{"compound": "ferroelectric orthorhombic HfO2", "system": "substitutional W on the Hf site, net spin 0 μB at charge +2 and 1 μB at charge +1", "method": "HSE", "mass-weighted displacement ΔQ between the charge states (+2/+1) [amu^½ Å]": 2.03, "largest displacement of an atom between the charge states (+2/+1) [Å]": 0.13}
{"compound": "α-Al2O3", "space_group": "R-3c", "system": "complex formed by substitutional Zn on the Al site and interstitial H, net spin 0 μB at charge 0 and 1 μB at charge -1, in a metastable form at charge 0", "method": "r²SCAN", "remark": "one charge is never the lowest (negative U)", "mass-weighted displacement ΔQ between the charge states (0/-1) [amu^½ Å]": 2.74, "largest displacement of an atom between the charge states (0/-1) [Å]": 1.00}
{"compound": "interstitial Ga near the interface of amorphous SiO2 on amorphous InGaZnO4 (model 2)", "system": "2.3 Å into the amorphous SiO2 from interface 2, bonded to 5 O at charge +3, bonded to 1 O at charge +1", "method": "HSE", "remark": "one site in one model; one charge is only metastable; not converged with the cell's size; an unsure charge correction; its depth differs with its charge; this method missed its lab check; includes rebonding", "mass-weighted displacement ΔQ between the charge states (+3/+1) [amu^½ Å]": 40.4}
{"compound": "Si", "system": "complex formed by Sb on a lattice site and interstitial C, net spin 0 μB at charge +1 and 1 μB at charge 0", "method": "HSE", "mass-weighted displacement ΔQ between the charge states (+1/0) [amu^½ Å]": 2.00, "largest displacement of an atom between the charge states (+1/0) [Å]": 0.31}